M06-SX gives ordered SnS0.4Se0.4Te0.2 (R3m, no. 160) a theoretical smallest direct gap of 0.422 eV. HSE predicts that KLaIn2Br6 (R3, no. 146) (in the unit cell of KYIn2Br6) has a theoretical smallest direct gap of 4.110 eV. PBEsol+D3 gives ordered Cs0.4Na0.6H (C2/m, no. 12) a theoretical smallest direct gap of 2.754 eV. HISS predicts that CsMg4PAs2 (P4/mmm, no. 123) (under 1.5 GPa) has a theoretical smallest direct gap of 2.100 eV.